At the rev-vdW-DF2 level, ScBN2 (P-6m2) (on the lattice of AlBN2) shows a density of states within about 0.2 eV of the Fermi energy of 0.410 states/eV per atom and an avg. Fermi velocity v_F of 2.565 10⁵ m/s. According to DFT (PBEsol), CSi5 (P3m1) has a density of states within about 0.2 eV of the Fermi energy of 0.133 states/eV per atom, a polycrystalline shear modulus in the Voigt-Reuss-Hill approximation of 56.92 GPa, a Young's modulus (Voigt–Reuss–Hill average) of 144.0 GPa, a second-order elastic constant C11 of 157.4 GPa, a second-order elastic constant C12 of 53.57 GPa and a second-order elastic constant C13 of 65.48 GPa.